Computed values

compound & space group & case & theory & remark & result \\
\hline
Co1 Mo1 Pt2 & P4/mmm & - & DFT (LDA) & - & net magnetic moment μ 0.51 μB/atom \\
Mg2 Se3 Sn2 Te1 & Cm & -1% biaxial strain in the (100) plane & DFT-r2SCAN & doubtful & static dielectric constant 80.4 \\
Ca1 Ga1 Pt2 Sr1 & Imm2 & -0.5% biaxial strain in the (010) plane & DFT-HSE06 & - & mean atomic volume 22.5 Å³/atom \\
Ca1 Ga2 Te4 & P-42m & - & DFT-PBEsol & - & ΔH_f -0.52 eV per atom \\
O3 Sb1 Y1 & R3m & - & DFT-r2SCAN & - & ρ 4.849 g/cm3; nearest-neighbor distance averaged over all atoms 2.027 Å; a-axis lattice constant 6.221 Å; lattice parameter c 7.928 Å; average distance from the Y site to its 6 nearest neighbors 2.294 Å \\
Ba1 O1 Pb1 Sb2 Sr2 & I4mm & - & DFT-PBEsol & doubtful & mean electronic dielectric constant ε_∞ 17.46; orientationally averaged refractive index in the long-wavelength limit 4.179 \\
Ir1 Nb2 Pt5 & I4/mmm & -1% uniaxial strain along [100] & DFT-HSE06 & without LO-TO splitting & highest Γ-point phonon frequency 179 cm⁻¹ \\
Fe1 Ga1 & Pm-3m & - & MS-PBEl & - & electronic DOS in a window of about ±0.2 eV centered on the Fermi energy 1.065 states/eV per atom; mean Fermi velocity ⟨v_F⟩ 3.493 10⁵ m/s; spin polarization ratio near the Fermi energy -66.86 %; largest on-site spin moment 2.183 Bohr magnetons \\